Calculated properties

formula & system & method & remark & result \\
\hline
an isolated pair of neutral Sc and Ti atoms & lowest electronic state found, relative to the separate atoms & scalar-relativistic Hartree-Fock & not checked against measurements & interaction energy (0.5 Å apart) 928.1 eV; interaction energy (0.6 Å apart) 544.5 eV; interaction energy (0.7 Å apart) 313.4 eV; interaction energy (0.8 Å apart) 186.6 eV; interaction energy (0.9 Å apart) 120.7 eV; interaction energy (1 Å apart) 79.47 eV \\
isolated Cr⁰–I⁰ atom pair & lowest electronic state found, relative to the separate atoms & scalar-relativistic LDA & not checked against measurements & interaction energy (2.2 Å apart) -2.891 eV \\
isolated Al⁰–I⁰ atom pair & lowest electronic state found, relative to the separate atoms & scalar-relativistic Hartree-Fock & not checked against measurements & interaction energy (2 Å apart) -0.064 eV; interaction energy (2.2 Å apart) -1.973 eV \\
an isolated pair of neutral S and Se atoms & lowest electronic state found, relative to the separate atoms & scalar-relativistic ωB97M-V & not checked against measurements & interaction energy (0.2 Å apart) 10196.8 eV; interaction energy (0.25 Å apart) 6288.8 eV; interaction energy (0.3 Å apart) 4071.8 eV; interaction energy (0.35 Å apart) 2772.8 eV; interaction energy (0.4 Å apart) 1977.0 eV; interaction energy (0.45 Å apart) 1460.8 eV \\
an isolated pair of neutral Ar and Lu atoms & lowest electronic state found, relative to the separate atoms & scalar-relativistic Hartree-Fock & not checked against measurements & interaction energy (0.7 Å apart) 557.4 eV; interaction energy (0.8 Å apart) 346.4 eV; interaction energy (0.9 Å apart) 220.5 eV; interaction energy (1 Å apart) 144.5 eV; interaction energy (1.1 Å apart) 97.88 eV; interaction energy (1.2 Å apart) 68.54 eV \\
isolated Hf⁰–Pb⁰ atom pair & lowest electronic state found, relative to the separate atoms & scalar-relativistic ωB97M-V & not checked against measurements; lacks spin-orbit coupling, which matters here & interaction energy (1.2 Å apart) 142.5 eV; interaction energy (1.3 Å apart) 95.06 eV; interaction energy (1.4 Å apart) 63.58 eV; interaction energy (1.5 Å apart) 42.43 eV; interaction energy (1.6 Å apart) 28.00 eV; interaction energy (1.8 Å apart) 11.47 eV \\
an isolated pair of neutral Ca and Pd atoms & lowest electronic state found, relative to the separate atoms & scalar-relativistic CCSD(T) & not checked against measurements & interaction energy (1.3 Å apart) 28.38 eV; interaction energy (1.4 Å apart) 17.14 eV; interaction energy (1.5 Å apart) 9.919 eV; interaction energy (1.6 Å apart) 5.333 eV; interaction energy (1.8 Å apart) 0.632 eV; interaction energy (2 Å apart) -1.184 eV \\
an isolated pair of neutral K and Re atoms & lowest electronic state found, relative to the separate atoms & scalar-relativistic ωB97M-V & not checked against measurements; lacks spin-orbit coupling, which matters here & interaction energy (1 Å apart) 144.0 eV; interaction energy (1.1 Å apart) 92.80 eV; interaction energy (1.2 Å apart) 61.22 eV; interaction energy (1.3 Å apart) 41.08 eV; interaction energy (1.4 Å apart) 27.59 eV; interaction energy (1.5 Å apart) 18.42 eV \\
isolated Y⁰–Bi⁰ atom pair & lowest electronic state found, relative to the separate atoms & scalar-relativistic PBE0 & not checked against measurements; lacks spin-orbit coupling, which matters here & interaction energy (1.8 Å apart) 13.40 eV; interaction energy (2 Å apart) 4.934 eV; interaction energy (2.2 Å apart) 0.617 eV; interaction energy (2.4 Å apart) -1.348 eV; interaction energy (2.6 Å apart) -1.994 eV \\
isolated Mg⁰–In⁰ atom pair & lowest electronic state found, relative to the separate atoms & scalar-relativistic MP2 & not checked against measurements & interaction energy (0.2 Å apart) 10559.8 eV; interaction energy (0.25 Å apart) 6492.9 eV; interaction energy (0.3 Å apart) 4292.4 eV; interaction energy (0.35 Å apart) 2996.6 eV; interaction energy (0.4 Å apart) 2135.5 eV; interaction energy (0.45 Å apart) 1536.1 eV \\
isolated Zn⁰–Sr⁰ atom pair & lowest electronic state found, relative to the separate atoms & scalar-relativistic CCSD(T) & not checked against measurements; less sure, as one determinant describes the pair poorly & interaction energy (1.3 Å apart) 39.04 eV; interaction energy (1.4 Å apart) 27.34 eV; interaction energy (1.5 Å apart) 19.63 eV; interaction energy (1.6 Å apart) 14.50 eV \\
isolated Al⁰–S⁰ atom pair & lowest electronic state found, relative to the separate atoms & scalar-relativistic MP2 & not checked against measurements & interaction energy (0.9 Å apart) 81.74 eV; interaction energy (1 Å apart) 55.64 eV; interaction energy (1.1 Å apart) 37.63 eV; interaction energy (1.2 Å apart) 24.36 eV; interaction energy (1.3 Å apart) 14.54 eV; interaction energy (1.4 Å apart) 7.516 eV \\